TiPtSi (space group F-43m), +0.5% biaxial strain in the (001) plane
functional: AM05
total energy per atom referenced to zero strain: 0.495 meV/atom
mean biaxial stress (tension positive): 1.092 GPa

Cs5AgCl4 (space group I4/mmm, no. 139), -1.6% uniaxial strain along [001]
functional: r2SCAN+SOC
total energy per atom referenced to zero strain: 1.076 meV/atom
uniaxial normal stress (compression negative): -0.499 GPa